{"formula": "reaction Si(CH3)(OCH(CH2N(CH3)2)(CH3))* → dmap* + SiCH3* on Cu(111)", "case": "dmap: 1-dimethylamino-2-propoxide", "xc": "RPBE//rev-vdW-DF2", "activation barrier from the adsorbed reactant [eV]": 1.40}
{"formula": "the reaction SiH4* → SiH3* + H* on Si-terminated Mo3Si(110)", "xc": "optB88-vdW//rev-vdW-DF2", "remark": "the same calculation in rev-vdW-DF2 missed its lab check; the top lies below the separated reactants or products", "activation barrier from the adsorbed reactant [eV]": 0.21, "energy of the transition state relative to the gas-phase reactant [eV]": -1.05}
{"formula": "surface reaction CCN_ads → C2_ads + N_ads on Al3Sc(111), Al/Sc termination", "xc": "r2SCAN+rVV10//rev-vdW-DF2", "remark": "the same calculation in rev-vdW-DF2 missed its lab check; the surface itself rearranges", "activation barrier from the adsorbed reactant [eV]": 1.00}
{"formula": "the reaction CH3CH(CH2)NC(CH2)N* → CH3C(CH2)NC(CH2)N* + H* on Ni/Si-terminated NiSi(111)", "xc": "RPBE//rev-vdW-DF2", "remark": "a much lower path may exist", "activation barrier from the adsorbed reactant [eV]": 1.21}
{"formula": "the reaction SiH2OC(CH3)(CHC(CH3)(O))* → SiHOC(CH3)(CHC(CH3)(O))* + H* on Mo(321)", "xc": "RPBE//rev-vdW-DF2", "activation barrier from the adsorbed reactant [eV]": 0.14}
{"formula": "the reaction Al(dmap)* → Al* + dmap* on Ni(111)", "case": "dmap: 1-dimethylamino-2-propoxide", "xc": "rev-vdW-DF2", "remark": "this method missed its lab check; DFT didn't follow the whole path", "activation barrier from the adsorbed reactant [eV]": 1.77}
{"formula": "the reaction Co(iPr-dad)* → Co(CH3CH(CH3)NCHCNCH(CH3)CH3)* + H* on Si-terminated CoSi2(111)", "case": "iPr-dad: 1,4-diisopropyl-1,4-diazabutadiene", "xc": "r2SCAN+rVV10//rev-vdW-DF2", "remark": "the same calculation in rev-vdW-DF2 missed its lab check; the barrier may be too low, as DFT didn't follow the whole path", "activation barrier from the adsorbed reactant [eV]": 0.89}
{"formula": "reaction HCl* → Cl* + H* on Co/Si-terminated CoSi(100) precovered with 8.5 Cl per nm²", "case": "surface cell area 1.17 nm²", "xc": "rev-vdW-DF2", "remark": "this method missed its lab check on clean surfaces' barriers; the surface itself rearranges", "activation barrier from the adsorbed reactant [eV]": 0.81, "energy of the transition state relative to the gas-phase reactant [eV]": 0.59}
{"formula": "Al(N(CH3)2)F2* → AlF2* + N(CH3)2* on the Al-terminated Al3Ti(110) surface", "xc": "optB88-vdW//rev-vdW-DF2", "remark": "the same calculation in rev-vdW-DF2 missed its lab check", "activation barrier from the adsorbed reactant [eV]": 0.98, "energy of the transition state relative to the gas-phase reactant [eV]": -1.54}
{"formula": "the reaction CH2* → CH* + H* on Mo/N-terminated β-Mo2N(001)", "xc": "RPBE//rev-vdW-DF2", "activation barrier from the adsorbed reactant [eV]": 0.08}
{"formula": "CHNH(ads) → CNH(ads) + H(ads) on Al-terminated RuAl(100)", "xc": "rev-vdW-DF2", "remark": "this method missed its lab check", "activation barrier from the adsorbed reactant [eV]": 1.02}
{"formula": "SiHCl_ad → SiH_ad + Cl_ad on PtSi (011) (Si-terminated, axes b < a < c)", "xc": "optB88-vdW//rev-vdW-DF2", "remark": "the same calculation in rev-vdW-DF2 missed its lab check", "activation barrier from the adsorbed reactant [eV]": 0.43}
{"formula": "SiH2Br_ad → SiH2_ad + Br_ad on TiSi2(021) (C49 phase, Si termination, axes b > c > a)", "xc": "RPBE//rev-vdW-DF2", "activation barrier from the adsorbed reactant [eV]": 0.63}
{"formula": "the reaction CNH2* → NH2* + C* on Si-terminated hexagonal MoSi2(10-11)", "xc": "optB88-vdW//rev-vdW-DF2", "remark": "the same calculation in rev-vdW-DF2 missed its lab check", "activation barrier from the adsorbed reactant [eV]": 1.29}
{"formula": "surface reaction AlHI_ads → AlH_ads + I_ads on RhAl(110), Al/Rh termination", "xc": "rev-vdW-DF2", "remark": "this method missed its lab check; a bond is so stretched that an adsorbate may be little more than its pieces", "activation barrier from the adsorbed reactant [eV]": 0.50}
{"formula": "elementary step CHCHCHCHCHCHCHC* → CHCHCHCH* + CHCHCHC* on θ-CuAl2(001) with Al termination", "xc": "rev-vdW-DF2", "remark": "this method missed its lab check", "activation barrier from the adsorbed reactant [eV]": 1.50}
{"formula": "the reaction CH2NH* → CH2* + NH* on Al/Co-terminated CoAl(110)", "xc": "rev-vdW-DF2", "remark": "this method missed its lab check", "activation barrier from the adsorbed reactant [eV]": 1.09, "energy of the transition state relative to the gas-phase reactant [eV]": -0.92}
{"formula": "the reaction TaNCl* → TaN* + Cl* on N-terminated ε-TaN(10-11)", "xc": "optB88-vdW//rev-vdW-DF2", "remark": "the same calculation in rev-vdW-DF2 missed its lab check", "activation barrier from the adsorbed reactant [eV]": 0.46}
{"formula": "the reaction CH2CNCH* → CHCNCH* + H* on Ir(111)", "xc": "RPBE//rev-vdW-DF2", "activation barrier from the adsorbed reactant [eV]": 0.47}
{"formula": "reaction Al(C2H5)3* → Al(C2H5)2* + C2H5* on Al/Ni-terminated NiAl(110) precovered with 5.3 C2H5 per nm²", "case": "surface cell area 0.94 nm²", "xc": "RPBE//rev-vdW-DF2", "remark": "the layer rearranges into a lower form than its reference; an adsorbed state may be short-lived; counts from the reactant's rearranged layer; the top may be too high, as its layer is in a higher form than the reactant's; the reactant is unbound in this method, so this means little", "activation barrier from the adsorbed reactant [eV]": 3.74}
{"formula": "the reaction Al(EtCp)* → Al* + (EtCp)* on Al/Ir-terminated IrAl(110)", "xc": "optB88-vdW//rev-vdW-DF2", "remark": "the same calculation in rev-vdW-DF2 missed its lab check; the saddle has no imaginary mode on a rigid slab", "activation barrier from the adsorbed reactant [eV]": 1.25, "energy of the transition state relative to the gas-phase reactant [eV]": -2.27}
{"formula": "dissociation of adsorbed CH3CHCH into adsorbed CH3CCH and H on Co(0001)", "xc": "r2SCAN+rVV10//rev-vdW-DF2", "remark": "the same calculation in rev-vdW-DF2 missed its lab check", "activation barrier from the adsorbed reactant [eV]": 0.09}
{"formula": "O3(ads) → O2(ads) + O(ads) on Rh(111) at an O precoverage of 9.9 nm⁻²", "case": "surface cell area 1.01 nm²", "xc": "r2SCAN+rVV10//rev-vdW-DF2", "remark": "the same calculation in rev-vdW-DF2 missed its lab check on clean surfaces' barriers; the layer rearranges into a higher form than its reference, and a lower one may exist; it may split as it lands; the saddle has no imaginary mode on a rigid slab; the search may have missed a lower arrangement of the layer; the slab's lower magnetic state isn't used", "activation barrier from the adsorbed reactant [eV]": 0.40}
{"formula": "decomposition of adsorbed SiBrI to adsorbed SiI and adsorbed Br on silicon-terminated TiSi(210) (indexed with b < c < a)", "xc": "RPBE//rev-vdW-DF2", "activation barrier from the adsorbed reactant [eV]": 0.16}
{"formula": "surface reaction HfNCl3_ads → HfNCl2_ads + Cl_ads on HfN(100), Hf/N termination", "xc": "RPBE//rev-vdW-DF2", "remark": "the program warned about an electronic state", "activation barrier from the adsorbed reactant [eV]": 0.58}
{"formula": "MoO2Cl2(ads) → MoOCl2(ads) + O(ads) on Si-terminated Mo5Si3(110)", "xc": "rev-vdW-DF2", "remark": "this method missed its lab check; the saddle has no imaginary mode on a rigid slab; the barrier may be too low, as DFT didn't follow the whole path; it probably has a faster way to split", "activation barrier from the adsorbed reactant [eV]": 0.25, "energy of the transition state relative to the gas-phase reactant [eV]": -2.41}
{"formula": "CO2(ads) → CO(ads) + O(ads) on Al-terminated Al3Ta(110)", "xc": "rev-vdW-DF2", "remark": "this method missed its lab check; the saddle has no imaginary mode on a rigid slab", "activation barrier from the adsorbed reactant [eV]": 0.16, "energy of the transition state relative to the gas-phase reactant [eV]": -0.83}
{"formula": "the reaction Ti(CH3CH(CH3)O)(NH)* → Ti(NH)* + CH3CH(CH3)O* on N/Ti-terminated TiN(100)", "xc": "rev-vdW-DF2", "remark": "this method missed its lab check", "activation barrier from the adsorbed reactant [eV]": 2.17}
{"formula": "fragmentation of adsorbed SiI2N(CH3)2 into N(CH3)2 and SiI2 adspecies on Si-terminated TaSi2(10-12)", "xc": "optB88-vdW//rev-vdW-DF2", "remark": "the same calculation in rev-vdW-DF2 missed its lab check", "activation barrier from the adsorbed reactant [eV]": 0.61}
{"formula": "formation of Al(N(CH3)2)Br* and N(CH3)2* from Al(N(CH3)2)2Br* on the Al-terminated (110) facet of γ-phase TiAl", "xc": "rev-vdW-DF2", "remark": "this method missed its lab check", "activation barrier from the adsorbed reactant [eV]": 0.80, "energy of the transition state relative to the gas-phase reactant [eV]": -2.07}
{"formula": "decomposition of surface-bound SiH4 to SiH3* and H* on Ru/Si-terminated CsCl-type RuSi (110)", "xc": "RPBE//rev-vdW-DF2", "remark": "it probably has a faster way to split", "activation barrier from the adsorbed reactant [eV]": 0.41, "energy of the transition state relative to the gas-phase reactant [eV]": -0.53}
{"formula": "the reaction cyclo[CH(CH(CH3)2)CH2CH2CH(CH3)CH2CH2]* → cyclo[C(CH(CH3)2)CH2CH2CH(CH3)CH2CH2]* + H* on Ru(10-11)", "xc": "RPBE//rev-vdW-DF2", "remark": "a lower path, on which other bonds change too, may exist; the reactant is unbound in this method, so this means little", "activation barrier from the adsorbed reactant [eV]": 1.75}